Relaxed structures from a DFT study of SiH3SiHSiH3 adsorbed on Co/Si-terminated CoSi(100) precovered with 1.9 (Cp) per nm²

They can include metastable forms and reference structures, such as a clean host or a free molecule. Learned potentials proposed many of the starting structures, and made any amorphous part.

A slab (C15Co64H22Si67), relaxed in rev-vdW-DF2 with the first 64 atoms held:
168
Lattice="12.4992 0 0 0 12.4992 0 0 0 25" pbc="T T F"
Co 0 2.219 6
Co 6.25 2.219 6
Co 3.125 5.344 6
Co 9.374 5.344 6
Co 0 8.469 6
Co 6.25 8.469 6
Co 3.125 11.594 6
Co 9.374 11.594 6
Si 0.983 0 6.055
Si 7.232 0 6.055
Si 4.107 3.125 6.055
Si 10.357 3.125 6.055
Si 0.983 6.25 6.055
Si 7.232 6.25 6.055
Si 4.107 9.374 6.055
Si 10.357 9.374 6.055
Si 4.687 0.58 6.874
Si 10.937 0.58 6.874
Co 2.468 1.562 6.929
Co 8.718 1.562 6.929
Si 1.562 3.704 6.874
Si 7.812 3.704 6.874
Co 5.593 4.687 6.929
Co 11.842 4.687 6.929
Si 4.687 6.829 6.874
Si 10.937 6.829 6.874
Co 2.468 7.812 6.929
Co 8.718 7.812 6.929
Si 1.562 9.954 6.874
Si 7.812 9.954 6.874
Co 5.593 10.937 6.929
Co 11.842 10.937 6.929
Co 4.687 2.468 8.21
Co 10.937 2.468 8.21
Co 1.562 5.593 8.21
Co 7.812 5.593 8.21
Co 4.687 8.718 8.21
Co 10.937 8.718 8.21
Co 1.562 11.842 8.21
Co 7.812 11.842 8.21
Si 0.58 1.562 8.264
Si 6.829 1.562 8.264
Si 3.704 4.687 8.264
Si 9.954 4.687 8.264
Si 0.58 7.812 8.264
Si 6.829 7.812 8.264
Si 3.704 10.937 8.264
Si 9.954 10.937 8.264
Co 5.344 0 9.139
Co 11.594 0 9.139
Si 3.125 0.983 9.084
Si 9.374 0.983 9.084
Co 2.219 3.125 9.139
Co 8.469 3.125 9.139
Si 0 4.107 9.084
Si 6.25 4.107 9.084
Co 5.344 6.25 9.139
Co 11.594 6.25 9.139
Si 3.125 7.232 9.084
Si 9.374 7.232 9.084
Co 2.219 9.374 9.139
Co 8.469 9.374 9.139
Si 0 10.357 9.084
Si 6.25 10.357 9.084
Co 0.019 2.223 10.414
Co 6.266 2.221 10.423
Co 3.14 5.363 10.43
Co 9.403 5.354 10.42
Co 0.011 8.472 10.418
Co 6.261 8.48 10.424
Co 3.137 11.587 10.414
Co 9.386 11.587 10.412
Si 0.98 0.013 10.469
Si 4.113 3.129 10.481
Si 10.365 3.113 10.484
Si 0.99 6.257 10.499
Si 7.238 6.262 10.484
Si 4.104 9.366 10.509
Si 10.35 9.363 10.502
Si 7.238 12.492 10.49
Si 4.699 0.559 11.29
Si 10.946 0.555 11.33
Co 8.744 1.515 11.313
Co 2.468 1.563 11.305
Si 1.589 3.688 11.319
Si 7.846 3.687 11.268
Co 11.873 4.642 11.307
Co 5.592 4.678 11.347
Si 4.708 6.819 11.323
Si 10.957 6.802 11.305
Si 1.573 9.936 11.305
Si 7.836 9.93 11.328
Co 5.586 10.937 11.35
Co 11.818 10.937 11.324
Co 2.477 7.798 11.39
Co 8.726 7.791 11.375
Co 4.762 2.427 12.599
Co 10.984 2.453 12.575
Co 1.615 5.594 12.607
Co 7.869 5.587 12.559
Co 4.699 8.678 12.629
Co 10.954 8.686 12.613
Co 7.855 11.847 12.599
Co 1.575 11.854 12.554
Si 6.88 1.488 12.844
Si 3.705 4.733 12.781
Si 0.604 7.783 12.835
Si 6.841 7.757 12.822
Si 3.705 10.865 12.849
Si 0.608 1.537 12.886
Si 9.995 4.671 12.854
Si 9.954 10.899 12.866
Co 8.48 3.069 13.337
Si 3.144 0.842 13.377
Si 6.396 3.973 13.4
Co 11.65 6.146 13.385
Si 0.039 10.293 13.401
Si 6.319 10.279 13.434
Co 2.337 3.017 13.544
Si 0.118 4.022 13.454
Co 5.414 6.095 13.543
Co 8.433 9.298 13.548
Co 2.152 9.356 13.515
Co 11.632 12.393 13.537
Si 9.439 0.941 13.567
Si 9.495 7.098 13.58
Co 5.303 12.414 13.567
Si 3.236 7.16 13.703
Si 4.192 2.881 14.865
H 5.579 11.756 14.935
H 5.688 6.582 14.973
H 2.41 3.194 15.103
C 8.132 8.294 15.436
C 1.743 8.519 15.383
C 9.031 7.108 15.547
H 7.049 8.205 15.531
H 0.675 8.323 15.501
C 10.743 12.358 15.462
C 9.605 0.825 15.582
Si 5.218 4.965 15.556
C 2.76 7.439 15.636
C 2.365 9.77 15.646
C 11.945 0.588 15.654
Si 5.053 0.838 15.68
H 10.614 11.299 15.654
H 0.423 0.147 15.85
H 8.619 6.127 15.81
C 8.886 9.434 15.806
H 1.837 10.712 15.798
H 8.648 0.502 16.007
C 11.59 1.946 16.014
C 10.225 2.076 16.021
H 8.458 10.412 16.025
H 2.408 6.501 16.082
H 12.311 2.732 16.239
H 9.669 2.994 16.221
C 10.248 7.613 16.182
C 3.679 9.501 16.211
H 6.461 4.666 16.35
C 3.885 8.157 16.272
C 10.18 8.977 16.279
H 6.333 1.136 16.417
H 11.114 6.993 16.42
H 4.375 10.271 16.541
H 4.243 5.447 16.587
H 4.788 7.677 16.643
H 4.151 0.167 16.679
H 10.977 9.616 16.661

A slab (C15Co64H22Si67), relaxed in rev-vdW-DF2 with the first 64 atoms held:
168
Lattice="12.4992 0 0 0 12.4992 0 0 0 25" pbc="T T F"
Co 0 2.219 6
Co 6.25 2.219 6
Co 3.125 5.344 6
Co 9.374 5.344 6
Co 0 8.469 6
Co 6.25 8.469 6
Co 3.125 11.594 6
Co 9.374 11.594 6
Si 0.983 0 6.055
Si 7.232 0 6.055
Si 4.107 3.125 6.055
Si 10.357 3.125 6.055
Si 0.983 6.25 6.055
Si 7.232 6.25 6.055
Si 4.107 9.374 6.055
Si 10.357 9.374 6.055
Si 4.687 0.58 6.874
Si 10.937 0.58 6.874
Co 2.468 1.562 6.929
Co 8.718 1.562 6.929
Si 1.562 3.704 6.874
Si 7.812 3.704 6.874
Co 5.593 4.687 6.929
Co 11.842 4.687 6.929
Si 4.687 6.829 6.874
Si 10.937 6.829 6.874
Co 2.468 7.812 6.929
Co 8.718 7.812 6.929
Si 1.562 9.954 6.874
Si 7.812 9.954 6.874
Co 5.593 10.937 6.929
Co 11.842 10.937 6.929
Co 4.687 2.468 8.21
Co 10.937 2.468 8.21
Co 1.562 5.593 8.21
Co 7.812 5.593 8.21
Co 4.687 8.718 8.21
Co 10.937 8.718 8.21
Co 1.562 11.842 8.21
Co 7.812 11.842 8.21
Si 0.58 1.562 8.264
Si 6.829 1.562 8.264
Si 3.704 4.687 8.264
Si 9.954 4.687 8.264
Si 0.58 7.812 8.264
Si 6.829 7.812 8.264
Si 3.704 10.937 8.264
Si 9.954 10.937 8.264
Co 5.344 0 9.139
Co 11.594 0 9.139
Si 3.125 0.983 9.084
Si 9.374 0.983 9.084
Co 2.219 3.125 9.139
Co 8.469 3.125 9.139
Si 0 4.107 9.084
Si 6.25 4.107 9.084
Co 5.344 6.25 9.139
Co 11.594 6.25 9.139
Si 3.125 7.232 9.084
Si 9.374 7.232 9.084
Co 2.219 9.374 9.139
Co 8.469 9.374 9.139
Si 0 10.357 9.084
Si 6.25 10.357 9.084
Co 0.015 2.236 10.417
Co 6.266 2.224 10.424
Co 9.402 5.344 10.417
Co 3.139 5.362 10.43
Co 0.012 8.468 10.417
Co 6.256 8.475 10.424
Co 3.139 11.589 10.412
Co 9.385 11.589 10.412
Si 0.98 0.011 10.466
Si 7.235 0.001 10.491
Si 4.112 3.129 10.483
Si 10.368 3.12 10.493
Si 0.988 6.258 10.495
Si 7.234 6.257 10.487
Si 4.102 9.361 10.51
Si 10.354 9.36 10.49
Si 4.701 0.556 11.291
Si 10.946 0.561 11.332
Co 8.748 1.519 11.316
Co 2.465 1.563 11.306
Si 1.586 3.692 11.315
Si 7.846 3.683 11.274
Co 11.863 4.679 11.341
Si 4.709 6.813 11.331
Si 10.949 6.801 11.339
Co 8.728 7.775 11.325
Si 1.573 9.934 11.297
Si 7.818 9.936 11.286
Co 11.826 10.936 11.305
Co 5.591 4.676 11.354
Co 2.474 7.793 11.386
Co 5.58 10.929 11.351
Co 4.757 2.423 12.6
Co 10.986 2.458 12.596
Co 1.609 5.598 12.606
Co 7.871 5.588 12.562
Co 4.694 8.667 12.627
Co 10.952 8.693 12.594
Co 7.845 11.845 12.586
Co 1.577 11.852 12.552
Si 3.695 4.731 12.784
Si 9.992 4.687 12.843
Si 0.591 7.753 12.824
Si 3.706 10.862 12.843
Si 9.964 10.937 12.842
Si 0.604 1.519 12.862
Si 6.883 1.492 12.851
Si 6.846 7.755 12.882
Si 3.14 0.837 13.377
Co 8.484 3.072 13.353
Si 6.395 3.972 13.41
Co 8.444 9.333 13.37
Si 0.036 10.281 13.382
Si 6.338 10.257 13.441
Co 2.316 3.015 13.541
Si 0.119 4.008 13.454
Co 2.158 9.358 13.497
Co 11.624 12.383 13.546
Si 9.443 0.941 13.605
Co 5.404 6.086 13.557
Co 11.647 6.119 13.574
Si 9.416 7.177 13.602
Co 5.306 12.406 13.561
Si 3.219 7.171 13.711
Si 4.17 2.866 14.861
H 5.567 11.756 14.934
H 5.713 6.565 14.985
H 2.391 3.186 15.101
C 11.067 6.838 15.447
C 1.831 8.641 15.41
C 11.13 0.584 15.452
C 9.627 0.694 15.581
H 11.791 1.432 15.638
Si 5.132 4.961 15.555
C 9.562 6.847 15.564
H 11.64 7.742 15.633
H 0.765 8.525 15.595
C 2.536 9.856 15.618
Si 5.058 0.837 15.674
C 11.523 5.515 15.696
C 2.787 7.509 15.663
H 2.081 10.84 15.732
C 11.478 11.725 15.685
C 10.353 4.712 16.048
H 0.039 5.274 16.015
C 9.228 5.481 15.995
C 10.259 11.005 16.044
H 12.475 11.405 15.99
C 9.196 11.86 16.02
H 9.204 1.567 16.097
H 2.392 6.599 16.13
H 9.091 7.678 16.109
H 8.213 5.135 16.175
C 3.841 9.522 16.162
H 8.155 11.594 16.204
H 10.39 3.651 16.294
C 3.965 8.169 16.257
H 10.217 9.94 16.275
H 6.348 1.156 16.384
H 6.31 4.653 16.434
H 4.106 5.446 16.532
H 4.59 10.253 16.461
H 4.849 7.648 16.617
H 4.181 0.161 16.692

A slab (C15Co64H22Si67), relaxed in rev-vdW-DF2 with the first 64 atoms held:
168
Lattice="12.4992 0 0 0 12.4992 0 0 0 25" pbc="T T F"
Co 0 2.219 6
Co 6.25 2.219 6
Co 3.125 5.344 6
Co 9.374 5.344 6
Co 0 8.469 6
Co 6.25 8.469 6
Co 3.125 11.594 6
Co 9.374 11.594 6
Si 0.983 0 6.055
Si 7.232 0 6.055
Si 4.107 3.125 6.055
Si 10.357 3.125 6.055
Si 0.983 6.25 6.055
Si 7.232 6.25 6.055
Si 4.107 9.374 6.055
Si 10.357 9.374 6.055
Si 4.687 0.58 6.874
Si 10.937 0.58 6.874
Co 2.468 1.562 6.929
Co 8.718 1.562 6.929
Si 1.562 3.704 6.874
Si 7.812 3.704 6.874
Co 5.593 4.687 6.929
Co 11.842 4.687 6.929
Si 4.687 6.829 6.874
Si 10.937 6.829 6.874
Co 2.468 7.812 6.929
Co 8.718 7.812 6.929
Si 1.562 9.954 6.874
Si 7.812 9.954 6.874
Co 5.593 10.937 6.929
Co 11.842 10.937 6.929
Co 4.687 2.468 8.21
Co 10.937 2.468 8.21
Co 1.562 5.593 8.21
Co 7.812 5.593 8.21
Co 4.687 8.718 8.21
Co 10.937 8.718 8.21
Co 1.562 11.842 8.21
Co 7.812 11.842 8.21
Si 0.58 1.562 8.264
Si 6.829 1.562 8.264
Si 3.704 4.687 8.264
Si 9.954 4.687 8.264
Si 0.58 7.812 8.264
Si 6.829 7.812 8.264
Si 3.704 10.937 8.264
Si 9.954 10.937 8.264
Co 5.344 0 9.139
Co 11.594 0 9.139
Si 3.125 0.983 9.084
Si 9.374 0.983 9.084
Co 2.219 3.125 9.139
Co 8.469 3.125 9.139
Si 0 4.107 9.084
Si 6.25 4.107 9.084
Co 5.344 6.25 9.139
Co 11.594 6.25 9.139
Si 3.125 7.232 9.084
Si 9.374 7.232 9.084
Co 2.219 9.374 9.139
Co 8.469 9.374 9.139
Si 0 10.357 9.084
Si 6.25 10.357 9.084
Co 0.02 2.238 10.419
Co 6.264 2.222 10.421
Co 9.408 5.345 10.412
Co 3.133 5.362 10.432
Co 0.012 8.465 10.422
Co 6.256 8.477 10.42
Co 3.139 11.589 10.413
Co 9.388 11.59 10.409
Si 0.981 0.015 10.469
Si 7.236 -0.001 10.493
Si 4.111 3.13 10.482
Si 10.37 3.117 10.494
Si 0.986 6.259 10.502
Si 7.235 6.258 10.48
Si 4.102 9.366 10.508
Si 10.355 9.357 10.496
Si 4.699 0.558 11.29
Si 10.954 0.555 11.338
Co 8.749 1.515 11.31
Co 2.464 1.566 11.307
Si 1.585 3.693 11.326
Si 7.843 3.685 11.261
Co 5.595 4.677 11.345
Si 4.708 6.815 11.322
Co 8.727 7.779 11.315
Si 1.574 9.932 11.299
Si 7.815 9.947 11.28
Co 11.826 10.932 11.317
Co 11.862 4.677 11.358
Si 10.957 6.796 11.352
Co 2.471 7.791 11.392
Co 5.589 10.935 11.351
Co 4.76 2.426 12.596
Co 10.984 2.445 12.592
Co 1.603 5.599 12.62
Co 7.88 5.591 12.551
Co 4.699 8.674 12.615
Co 10.95 8.681 12.607
Co 1.58 11.853 12.552
Co 7.864 11.858 12.601
Si 6.883 1.495 12.843
Si 3.7 4.739 12.782
Si 9.995 4.674 12.825
Si 3.712 10.866 12.841
Si 9.977 10.926 12.843
Si 0.608 1.53 12.9
Si 0.581 7.745 12.86
Si 6.845 7.767 12.862
Co 8.482 3.074 13.328
Si 3.144 0.843 13.379
Si 6.401 3.972 13.396
Co 8.436 9.347 13.353
Si 0.054 10.268 13.393
Si 6.34 10.267 13.445
Co 2.34 3.019 13.548
Si 0.129 4.002 13.485
Co 5.418 6.094 13.535
Co 2.178 9.349 13.485
Si 9.438 0.946 13.586
Co 11.628 6.091 13.617
Si 9.39 7.193 13.554
Co 5.306 12.413 13.56
Co 11.651 12.363 13.551
Si 3.246 7.169 13.701
Si 4.205 2.887 14.862
H 5.577 11.764 14.931
H 5.737 6.583 14.957
H 2.426 3.207 15.106
C 10.525 5.831 15.44
C 1.874 8.595 15.394
C 10.723 12.194 15.447
H 10.421 4.752 15.545
Si 5.234 4.972 15.549
C 9.34 6.746 15.516
H 0.81 8.43 15.509
C 9.584 0.663 15.585
C 2.861 7.494 15.649
C 2.528 9.832 15.619
H 10.589 11.128 15.632
C 11.924 0.423 15.67
Si 5.064 0.843 15.674
H 2.03 10.793 15.741
H 8.351 6.342 15.76
C 11.658 6.577 15.851
H 0.397 12.475 15.879
H 8.619 0.323 15.976
C 11.563 1.768 16.084
C 10.2 1.892 16.094
H 0.128 6.144 16.097
H 2.498 6.575 16.127
C 9.838 7.954 16.171
C 4.02 8.191 16.24
C 3.845 9.54 16.162
H 12.284 2.545 16.339
H 9.632 2.792 16.336
H 6.479 4.67 16.34
C 11.197 7.87 16.319
H 6.35 1.14 16.401
H 9.217 8.821 16.405
H 4.565 10.294 16.474
H 4.266 5.458 16.585
H 4.921 7.699 16.597
H 4.167 0.176 16.68
H 11.827 8.652 16.742

A slab (C15Co64H22Si67), relaxed in rev-vdW-DF2 with the first 64 atoms held:
168
Lattice="12.4992 0 0 0 12.4992 0 0 0 25" pbc="T T F"
Co 0 2.219 6
Co 6.25 2.219 6
Co 3.125 5.344 6
Co 9.374 5.344 6
Co 0 8.469 6
Co 6.25 8.469 6
Co 3.125 11.594 6
Co 9.374 11.594 6
Si 0.983 0 6.055
Si 7.232 0 6.055
Si 4.107 3.125 6.055
Si 10.357 3.125 6.055
Si 0.983 6.25 6.055
Si 7.232 6.25 6.055
Si 4.107 9.374 6.055
Si 10.357 9.374 6.055
Si 4.687 0.58 6.874
Si 10.937 0.58 6.874
Co 2.468 1.562 6.929
Co 8.718 1.562 6.929
Si 1.562 3.704 6.874
Si 7.812 3.704 6.874
Co 5.593 4.687 6.929
Co 11.842 4.687 6.929
Si 4.687 6.829 6.874
Si 10.937 6.829 6.874
Co 2.468 7.812 6.929
Co 8.718 7.812 6.929
Si 1.562 9.954 6.874
Si 7.812 9.954 6.874
Co 5.593 10.937 6.929
Co 11.842 10.937 6.929
Co 4.687 2.468 8.21
Co 10.937 2.468 8.21
Co 1.562 5.593 8.21
Co 7.812 5.593 8.21
Co 4.687 8.718 8.21
Co 10.937 8.718 8.21
Co 1.562 11.842 8.21
Co 7.812 11.842 8.21
Si 0.58 1.562 8.264
Si 6.829 1.562 8.264
Si 3.704 4.687 8.264
Si 9.954 4.687 8.264
Si 0.58 7.812 8.264
Si 6.829 7.812 8.264
Si 3.704 10.937 8.264
Si 9.954 10.937 8.264
Co 5.344 0 9.139
Co 11.594 0 9.139
Si 3.125 0.983 9.084
Si 9.374 0.983 9.084
Co 2.219 3.125 9.139
Co 8.469 3.125 9.139
Si 0 4.107 9.084
Si 6.25 4.107 9.084
Co 5.344 6.25 9.139
Co 11.594 6.25 9.139
Si 3.125 7.232 9.084
Si 9.374 7.232 9.084
Co 2.219 9.374 9.139
Co 8.469 9.374 9.139
Si 0 10.357 9.084
Si 6.25 10.357 9.084
Co 0.02 2.238 10.419
Co 6.264 2.222 10.421
Co 9.408 5.345 10.411
Co 3.133 5.362 10.432
Co 0.011 8.465 10.422
Co 6.256 8.477 10.42
Co 3.139 11.589 10.413
Co 9.387 11.59 10.409
Si 0.981 0.015 10.469
Si 4.111 3.13 10.482
Si 10.37 3.117 10.494
Si 0.986 6.259 10.502
Si 7.235 6.258 10.48
Si 4.102 9.365 10.508
Si 10.355 9.357 10.496
Si 7.236 12.498 10.493
Si 4.699 0.558 11.29
Si 10.954 0.555 11.338
Co 8.748 1.514 11.31
Co 2.465 1.566 11.307
Si 1.586 3.693 11.325
Si 7.843 3.685 11.261
Co 5.595 4.677 11.345
Si 4.708 6.815 11.322
Co 8.727 7.778 11.315
Si 1.574 9.931 11.299
Si 7.815 9.947 11.28
Co 11.826 10.932 11.317
Co 11.862 4.676 11.358
Si 10.957 6.795 11.352
Co 2.47 7.79 11.392
Co 5.589 10.935 11.351
Co 4.76 2.426 12.596
Co 10.983 2.444 12.592
Co 1.603 5.598 12.62
Co 7.88 5.592 12.552
Co 4.699 8.673 12.615
Co 10.949 8.68 12.608
Co 1.58 11.853 12.552
Co 7.863 11.858 12.601
Si 6.882 1.495 12.843
Si 3.7 4.738 12.782
Si 9.994 4.673 12.824
Si 3.712 10.866 12.841
Si 9.977 10.926 12.843
Si 0.608 1.53 12.9
Si 0.58 7.744 12.86
Si 6.845 7.766 12.862
Co 8.481 3.073 13.328
Si 3.144 0.843 13.378
Si 6.401 3.972 13.396
Co 8.436 9.347 13.353
Si 0.054 10.268 13.393
Si 6.339 10.267 13.445
Co 2.339 3.019 13.548
Si 0.13 4.001 13.485
Co 5.418 6.094 13.536
Co 2.178 9.348 13.484
Si 9.437 0.944 13.586
Co 11.629 6.089 13.617
Si 9.39 7.194 13.555
Co 5.306 12.413 13.561
Co 11.651 12.363 13.55
Si 3.246 7.169 13.701
Si 4.205 2.886 14.862
H 5.577 11.764 14.932
H 5.737 6.584 14.957
H 2.425 3.206 15.106
C 10.523 5.824 15.437
C 1.871 8.594 15.392
C 10.725 12.192 15.447
H 10.413 4.745 15.539
Si 5.234 4.972 15.549
C 9.342 6.745 15.517
H 0.807 8.429 15.506
C 9.582 0.656 15.584
C 2.858 7.494 15.649
C 2.524 9.831 15.619
H 10.596 11.125 15.633
C 11.923 0.427 15.671
Si 5.064 0.843 15.674
H 2.026 10.793 15.74
H 8.352 6.344 15.761
C 11.659 6.564 15.85
H 0.397 12.484 15.879
H 8.618 0.311 15.973
C 11.555 1.77 16.085
C 10.191 1.887 16.094
H 0.127 6.125 16.097
H 2.495 6.574 16.125
C 9.845 7.948 16.176
C 4.016 8.191 16.24
C 3.84 9.539 16.164
H 12.272 2.551 16.34
H 9.619 2.785 16.336
H 6.479 4.67 16.34
C 11.204 7.857 16.323
H 6.349 1.139 16.402
H 9.229 8.816 16.414
H 4.561 10.293 16.476
H 4.266 5.457 16.585
H 4.917 7.698 16.598
H 4.165 0.177 16.679
H 11.837 8.633 16.751
